First-principles data

Compound & System & Functional & Remark & Result \\
\hline
substitutional N at the O site in a-InGaZnO with In:Ga:Zn = 2:1:2 & nearest neighbors of the original O atom: Ga (1.94 Å), Zn (1.98 Å), Zn (1.99 Å), In (2.22 Å) & HISS & a learned potential made the glass; not checked against measurements, and a related check on crystals missed; a single hole may be bound too weakly; one site in one model; includes a lasting rearrangement of the glass & charge-state transition level (1+/0) under the CBM 1.00 eV; charge-state transition level (0/1-) under the CBM 1.29 eV; charge-state transition level (1+/0) referenced to the VBM 2.30 eV; charge-state transition level (0/1-) referenced to the VBM 2.01 eV \\
F on O's site in amorphous In-Ga oxide (In:Ga = 1:2) & at an O site originally bonded to Ga at 1.86 Å, Ga at 1.87 Å, Ga at 2.06 Å & r²SCAN & a learned potential made the glass; not checked against measurements; one site in one model; includes a lasting rearrangement of the glass & charge-state transition level (1+/1-) under the CBM -1.19 eV \\